Simulation summary

crystal, symmetry, case, functional, remark, ²⁹Si isotropic hyperfine coupling constant [MHz], ²⁹Si anisotropic HFCC A_aniso (A∥ = A_iso + 2A_aniso) [MHz]
4H-carborundum, -, "P-P pair (PSi–PC), 4H polytype, charge +1, spin 1/2, on the hexagonal site of C and the quasi-cubic site of Si, about Cs symmetry, nucleus: Si with 4 C at 1.88 to 1.90 Å, 2.78 Å from the atom with the most spin", r²SCAN on HSE06 geometries, "this charge is never the stable one; rough, as it's sensitive to the k-mesh; the isotropic part lacks core polarization", -2.08, -1.17
diamond cubic elemental silicon, Fd-3m, "S-Au pair (SSi–AuSi), charge +1, spin 1, about C3v symmetry, nucleus: Si with 4 Si at 2.35 to 2.36 Å, 5.9 Å from the atom with the most spin, mean of 3 alike", r²SCAN on HSE06 geometries, the ground state is unsure; the isotropic part lacks core polarization, -6.76, -1.45